Formula, Symmetry, System, Functional, Remark, Result
Sn₂Te₃, "R-3m, no. 166", constrained to the Pt₂Te₃ lattice, TM, doubtful, density of states within about 0.2 eV of the Fermi energy 0.350 states/eV per atom
LiTiSn₂O₆, "I4/m, no. 87", -, SevenNet-0 (machine-learned potential), -, lowest zone-center optical phonon frequency (negative if imaginary) -239.6 cm⁻¹
LaCoGe, "P4/nmm, no. 129", antiferromagnetic order between adjacent (100) planes, vdW-DF-cx, doubtful: it includes the strain energy of another functional's geometry, ΔE vs. the FM-initialized calculation 19.67 meV per Co atom
PbSn₂CdTe₄, "Pmm2, no. 25", -, r2SCAN meta-GGA, -, average volume per atom 31.9 Å³/atom